Q: What does HISS give for the (010) surface of orthorhombic Zr₂TiIr₂In₃ (Amm2, #38) (slab thickness = 12.9 Å)?
A: The work function is 3.98 eV.

Q: What does r²SCAN give for the (010) surface of Mg8Ag2In (Imm2) (21.3 Å film)?
A: The work function is 3.79 eV.